Calculated properties

acac* → CH₃C(O)CHC(CH₂)O* + H* on the Ru(101̄1) surface, acac: acetylacetonate; RPBE//rev-vdW-DF2; activation energy (E_a) relative to the adsorbed reactant state: 0.17 eV
the reaction MoH2Cp2* → MoHCp2* + H* on Mo(110) precovered with 1.7 (Cp) per nm², 1.75 nm² cell; optB88-vdW//rev-vdW-DF2 (remark: the same calculation in rev-vdW-DF2 missed its lab check on clean surfaces' barriers); activation energy (E_a) relative to the adsorbed reactant state: 0.35 eV; apparent activation barrier, referenced to the gas-phase reactant: -3.65 eV